We ran PBE+D3(BJ) on demicheleite-(Br) (bismuth sulfobromide) (uniaxially strained by +3.6% along [010], zero transverse strain) (remark: doubtful) and found that its hole eff. mass (directional harmonic avg.) is 1.488 m_e.
When Pb₄SSeTe₂ in P2/m, #10 is calculated with MACE-MPA-0 (machine-learned potential) (remark: without LO-TO splitting), the maximum zone-center phonon frequency (no LO-TO splitting) is 150 cm⁻¹.
When Si₂GeO₆ in C222, #21 is calculated with PW91, the mean atomic volume is 15 Å³/atom.
We ran SevenNet-l3i5+D3(BJ) (machine-learned potential) on rhombohedral indium monoselenide and found that its mean atomic volume is 30 Å³/atom.
As measured, SiC (F-43m) has an electron mass of 0.31 m_e (zincblende). We ran PBE on 3C-SiC in F-43m and found that its effective mass of electrons is 0.29 m_e.
We ran PBEsol on an atomically thin sheet of BiSbTe₃ (in-plane εxx = εyy = +1.5%) and found that its conduction band minimum below the vacuum level is 4.6 eV.
When Sr₂MgReO₆ in Fm3̄m, #225 (under +6.75% shear between [001] and [110]) is calculated with r2SCAN, the net spin moment is 0.1 μB per atom.
When Zn2GaAl3O8 in Cm is calculated with PBE, the calculated lowest direct bandgap is 2.197 eV.
When Al₂PAs in P4̄m2, #115 is calculated with revPBE, the mean atomic volume is 23 Å³/atom.
When MgAgZn₂ in Fm3̄m, #225 (P = 12 GPa) is calculated with PET-MAD-S 1.6 (machine-learned potential), the mean atomic volume is 14 Å³/atom.
We ran PBEsol on FeCo₂Pt in Pmm2, #25 and found that its longest center-to-vertex distance in the Fe coordination polyhedron is 2.648 Å.
We ran PBEsol on PbFe₂ZrO₆ in P4/mmm, #123 (P = 6 GPa) and found that its density of electronic states g(E) within roughly 0.2 eV on either side of the Fermi level is 0.545 states/eV per atom and its maximum local spin moment is 1.634 Bohr magnetons.